| formula | symmetry | case | functional | remark | result |
|---|---|---|---|---|---|
| clean (110)-oriented AlSb surface | - | reaction Al(CH3)3(g) → Al(CH3)2* + CH3* (dissociative adsorption; Al(CH3)2 goes to the Sb atom and CH3 to the Al atom) at two bonded surface atoms (bare Al and bare Sb), 1.61 nm² slab cell | transition-state theory on RPBE//r²SCAN+rVV10 | r2SCAN+rVV10 missed its lab check on barriers | log10 of the reaction rate per free site in s⁻¹ from the gas at 1 Torr and 700 °C 0.6 |
| monoclinic zirconia | P21/c | complex formed by an Y-for-Zr substitution and a vacant O site, charge 0, spin 1/2, on the O site with 3 Zr at a mean 2.09 Å, about C1 symmetry, nucleus: O with 2 Zr at 2.03 to 2.07 Å and 1 Y at 2.24 Å, 3.67 Å from the atom with the most spin | HSE06 hybrid DFT | - | ¹⁷O A-tensor eigenvalue of smallest magnitude -4.56 MHz; ¹⁷O HFC principal value A_ii (second largest in magnitude) -4.74 MHz; ¹⁷O principal hyperfine coupling constant (largest in magnitude) -9.96 MHz; core-polarization contribution to the ¹⁷O isotropic hyperfine coupling constant 1.26 MHz |
| monoclinic HfO2 | P21/c | Ca on Hf's site, charge -1, spin 1/2, about C1 symmetry, nucleus: Ca with 7 O at 2.20 to 2.41 Å, part of the defect, 2.28 Å from the atom with the most spin | HSE06 hybrid DFT | this charge is never the stable one; the isotropic part lacks core polarization | Ca-43 hyperfine principal value with the smallest modulus 1.51 MHz; intermediate-magnitude principal value of the ⁴³Ca hyperfine tensor 2.30 MHz; ⁴³Ca principal hyperfine constant A_3 (largest in magnitude) 2.37 MHz |
| ligand redistribution NbI5(g) + Al(C2H5)3(g) → Nb(C2H5)I4(g) + Al(C2H5)2I(g) | - | - | PBE0-D3(BJ)//ωB97X-D3(BJ) | not checked against measurements | ΔH_rxn at 298 K -53.4 kJ/mol |
| diamond (carbon) | - | W substitutional, charge -1, spin 1/2, about D2d symmetry, nucleus: W with 12 C at 1.86 to 2.60 Å, part of the defect and with the most spin | r²SCAN on HSE06 geometries | transition-metal guests' couplings missed their lab check; the orbital term is left out, and may be large; the isotropic part lacks core polarization; in a test radical the isotropic part was over 25% off the all-electron value | anisotropic ¹⁸³W hyperfine coupling constant b (A∥ = a + 2b) 16.9 MHz |
| w-aluminum nitride | - | complex formed by a Hf-for-Al substitution and a Sc-for-Al substitution, charge +1, atom: Sc with 5 N at 2.02 to 2.81 Å, part of the defect | HSE06 ΔSCF on r²SCAN geometries | such values missed their lab check, which had only other elements | ΔE_B(Sc 2p) relative to Sc_Al (q = 0) 0.52 eV |
| oxygen-doped GaP (F-43m) with a dopant concentration of 7.7×10²⁰ atoms/cm³ (3.12% of the phosphorus replaced) | - | neutral dopants on a regular lattice, r2SCAN cell of the dopant-free crystal, SOC off | r2SCAN meta-GGA | not checked against measurements | impurity scattering potential for electrons (rms matrix element times cell volume) at q = 1.15 Å⁻¹ and 0.03 eV from the conduction band edge 28 eV Å³ |
| beta-gallium oxide | - | complex formed by a Sn-for-Ga substitution and H in an interstitial position, net charge 0, at the Ga lattice position having 6 O atoms 1.94 to 2.07 Å away | r2SCAN meta-GGA | such values missed their lab check, which had only other elements | average change in gallium 2p binding energy from its perfect-crystal value for 2 atoms 2.2 Å from the defect center (initial-state approximation) -0.37 eV; average change in gallium 2p binding energy from its perfect-crystal value for 2 atoms 3.9 Å from the defect center (initial-state approximation) -0.04 eV; Ga 2p XPS binding energy shift from the pristine host (initial-state approximation, one atom 4.2 Å away from the defect center) -0.26 eV |
| tetragonal Ru2Al3 intermetallic | I4/mmm | freestanding (110) thin film (t = 0.87 nm), conduction along [1-10] at 300 K, 4 atomic planes thick | PBEsol + non-self-consistent spin-orbit coupling on rescaled r²SCAN geometries | not checked against measurements | width-normalized ballistic conductance at ΔE_F = -0.2 eV 7.56 G₀/nm; width-normalized ballistic conductance at ΔE_F = -0.1 eV 6.61 G₀/nm; width-normalized ballistic conductance at ΔE_F = +0.1 eV 4.99 G₀/nm; width-normalized ballistic conductance at ΔE_F = +0.2 eV 4.55 G₀/nm |
| amorphous In-Ga-Zn-O (In:Ga:Zn = 2:3:1) | - | O atom (bonded to 1 In and 2 Ga at 1.83 to 2.18 Å) (the lower in coupling of 2 such), quenched structure 7, no defects | r²SCAN with semicore states | such values missed their lab check; a learned potential made the glass | oxygen-17 quadrupolar coupling C_Q 3.05 MHz |
| α-cristobalite SiO2(101) with 4.9 single silanols per nm² | - | reaction O-H* + Fe(acac)3 → O-Fe(acac)2* + Hacac (first ligand exchange), 1.63 nm² cell | r²SCAN+rVV10 | - | Fe-O bond length of the newly formed bond in the product 1.85 Å |
| amorphous In-Zn oxide (In:Zn = 2:1) | - | 48 In atoms, defect-free, quenched sample 3 | r²SCAN with semicore states | such values missed their lab check, which had only other elements; a learned potential made the glass | absolute indium-115 quadrupolar coupling C_Q averaged over all indium atoms 221 MHz; mean absolute ¹¹⁵In quadrupolar coupling constant C_Q over the 23 sites coordinated by 5 O atoms 249 MHz; mean absolute ¹¹⁵In quadrupolar coupling constant C_Q over the 24 sites coordinated by 6 O atoms 189 MHz |
| gaseous Si(OMe)2 | - | name: dimethoxosilicon | binary-encounter-Bethe (BEB) theory on G0W0 levels//ωB97X-D3(BJ) | not checked against measurements | rate coefficient for ionization by electron impact (Maxwell–Boltzmann distribution, k_BT_e = 2 eV) 3.2e-16 m³/s; rate coefficient for ionization by electron impact (Maxwell–Boltzmann distribution, k_BT_e = 3 eV) 2.5e-15 m³/s; rate coefficient for ionization by electron impact (Maxwell–Boltzmann distribution, k_BT_e = 5 eV) 1.6e-14 m³/s; rate coefficient for ionization by electron impact (Maxwell–Boltzmann distribution, k_BT_e = 10 eV) 8.5e-14 m³/s |
| 4H-silicon carbide | P63mc | complex formed by a Mg-for-Si substitution and a native C interstitial, 4H polytype, charge +1, spin 1/2, on the quasi-cubic site of Si, about Cs symmetry, nucleus: Si with 4 C at 1.87 to 1.88 Å, 2.52 Å from the atom with the most spin, mean of 2 alike | DD-PBE0 on HSE06 geometries | the isotropic part lacks core polarization | isotropic HFCC of ²⁹Si -43.4 MHz; silicon-29 dipolar hyperfine coupling constant (A∥ − A_iso)/2 -1.88 MHz |
| TaB2 | P6/mmm | Ga migration by the vacancy mechanism, on Ta's site, paired with a vacancy of Ta | RPBE on r²SCAN geometries | not checked against measurements; activation energies built on it missed their lab check | migration energy in the (001) plane 4.35 eV; upper bound on the migration barrier for three-dimensional diffusion 6.82 eV; highest saddle-point energy for solute jumps, relative to the most stable solute–vacancy pair 4.35 eV |
| H interstitial in an amorphous In-Si mixed oxide (In:Si = 14:1 by moles of metal) | - | averaged over O sites with 3 In + 1 Si neighbours | r2SCAN meta-GGA | a learned potential made the glass; not checked against measurements | relative site energy versus the average O site (q = +1) 0.63 eV |
| Cu(100) without adsorbates | - | recoil ejection of Cu from the surface, outermost Cu, 8-fold Cu-Cu bonded to the surface, knocked at 50° to the outward normal with a random open azimuth, 8.799 eV recoil, single trajectory, 1.01 nm² slab cell, 0 K | r²SCAN molecular dynamics | may be off, as the trajectory didn't conserve energy well | upward displacement of the Cu atom at 15.43 fs 0.51 Å; upward displacement of the Cu atom at 32.56 fs 1.06 Å; upward displacement of the Cu atom at 46.33 fs 1.52 Å; upward displacement of the Cu atom at 62.44 fs 2.02 Å; upward displacement of the Cu atom at 81.45 fs 2.55 Å; upward displacement of the Cu atom at 101.61 fs 3.02 Å |
| stibnite (antimony trisulfide) | - | Cr-for-Sb substitution, substitutional on Wyckoff letter c (multiplicity 4), sulfur coordination number 5, mean neighbour distance 2.70 Å | DD-RSH-CAM | less sure for a partly filled d or f shell; a charge may not be stable; this method missed its lab check | charge-state transition level (2-/-) referenced to the VBM 1.55 eV; charge-state transition level (2-/-) under the CBM 0.26 eV; charge-state transition level (3-/2-) referenced to the VBM 1.56 eV; charge-state transition level (3-/2-) under the CBM 0.26 eV |
| amorphous Ga-Zn mixed oxide with a molar Ga-to-Zn ratio of 1:2 | - | Zn atom (bonded to 5 O at 1.94 to 2.31 Å), quenched structure 3, no defects | LAK on r²SCAN geometries | such values missed their lab check; a learned potential made the glass; the sign means little, as η is near 1 | electric quadrupole interaction constant C_Q(⁶⁷Zn) -21.1 MHz |
| gaseous ZnCl(OiPr) | - | name: chloro(isopropoxo)zinc | G0W0@ωB97X-D3(BJ)//ωB97X-D3(BJ) | not checked against measurements | ionisation energy of occupied level 8, counted from the highest, degenerate levels grouped 14.2 eV; ionisation energy of occupied level 9, counted from the highest, degenerate levels grouped 15.0 eV; ionisation energy of occupied level 10, counted from the highest, degenerate levels grouped 15.4 eV; ionisation energy of occupied level 11, counted from the highest, degenerate levels grouped 16.2 eV; ionisation energy of occupied level 12, counted from the highest, degenerate levels grouped 17.9 eV; ionisation energy of occupied level 13, counted from the highest, degenerate levels grouped 18.2 eV |
| Si(111), with one OH on each top Si atom | - | ordered monolayer of the aminosilane C14H16F17NSi (O-H* + R-SiMe2(NMe2) → O-SiMe2R* + HNMe2, R = 1H,1H,2H,2H-perfluorodecyl), 2.61 molecules per nm², 1 per cell | rev-vdW-DF2 | - | number of gauche torsions along the tails, N_g 0 per cell; avg. no. of bonds to substrate 1 per molecule; bond distance between the adsorbate Si and the surface O 1.68 Å |
| cubic yttrium oxide | - | Cu-for-Y substitution, charge 0, spin 1, on the Y site with 6 O at a mean 2.28 Å, about S6 symmetry, nucleus: Cu with 6 O at 2.13 Å, part of the defect and with the most spin | r²SCAN on HSE06 geometries | not checked against measurements | ⁶³Cu quadrupole coupling constant C_Q 3.56 MHz |
| bare, unpassivated (10-10) GaN | - | C atom (bonded to H and 2 C; C-C 1.38 to 1.43 Å) of intact adsorbed Pt(MeCp)Me3, coverage = 1.01/nm2 | r²SCAN+rVV10 | partly dissociated, with a bond stretched by over 18%; at best metastable, as a reacted form is lower | length of the C–H bond 1.08 Å; height above the topmost non-hydrogen atom of the adsorbate-free surface 3.0 Å |
| MgZnO2 (Pmc21) with 3.12% of the O sites occupied by F (1.3×10²¹ cm⁻³) | - | ordered alloy, periodic array of neutral dopants, site beside 2 Mg and 2 Zn, at the undoped r2SCAN lattice, site symmetry m, no spin-orbit coupling | LAK on r²SCAN geometries | not checked against measurements; another form is close in energy, and other methods may prefer it | E_F − E_CBM of the pure host at equal electron concentration with a homogeneous compensating background charge 1.086 eV |